DFT results

H/Si0.5Ge0.5(100)-(2×1) (two H per dimer, one on each atom), reaction Si-H* + Si2H6 → Si-SiH2(SiH3)* + H2, 1.22 nm² of surface per supercell; r2SCAN+rVV10 (remark: one random arrangement of the alloy; other bonds change too); H-H separation at the saddle point (bond formed in the reaction) 0.81 angstrom; Si-Si separation at the saddle point (bond formed in the reaction) 3.73 angstrom; shorter of the two scissile silicon–hydrogen bond distances at the transition state 2.06 angstrom; longer of the two scissile Si–H bond lengths in the TS geometry 2.32 angstrom; TS imaginary frequency (lower bound) 347 cm^-1
otherwise clean Si(001)-2×1, calculated in a cell of four dimers, reaction H* + H* → H2(g) (recombinative desorption) at neighbouring atoms of two dimers in one row (Si-H and Si-H), 1.18 nm² cell; r2SCAN+rVV10 (remark: a bare dimer is flat rather than buckled in some state; an unconfirmed saddle); transition-state interatomic distance of the H–H bond made in the reaction 0.82 angstrom; TS bond length of the shorter of the two Si–H bonds that are cleaved 2.19 angstrom; transition-state interatomic distance of the Si–H bond broken in the reaction, larger of two values 2.20 angstrom; lower bound on ν_imag at the transition state 197 cm^-1
α-cristobalite SiO2(101) with a single-silanol density of 4.9 nm⁻², reaction O-Zr(C5H5)(NMe2)2* + H → O-Zr(C5H5)(NMe2)(NMeCH2)* + H2 (hydrogen abstraction by a radical; following O-H* + ZrCp(NMe2)3 → O-Zr(C5H5)(NMe2)2* + HNMe2; the grafted Zr is bonded to one O of the surface), simulation box cross-sectional area: 1.63 nm2; r2SCAN+rVV10; H-H distance at the transition state (a bond that the reaction forms) 1.21 Å; TS bond length of the scissile C-H bond 1.19 angstrom; lower bound on the magnitude of the TS imaginary frequency 474 cm^-1
otherwise clean Ge(001)-2×1, strained by −3.0% in its plane, reaction H* + H* → H2(g) (recombinative desorption) at the two atoms of one dimer (Ge-H and Ge-H), 2.41 nm² cell; r2SCAN+rVV10 (remark: other bonds change too; the surface rearranged as it relaxed); transition-state interatomic distance of the H–H bond made in the reaction 1.11 angstrom; TS bond length of the shorter of the two Ge–H bonds that are cleaved 1.69 angstrom; transition-state interatomic distance of the Ge–H bond broken in the reaction, larger of two values 2.01 angstrom; lower bound on ν_imag at the transition state 1179 cm^-1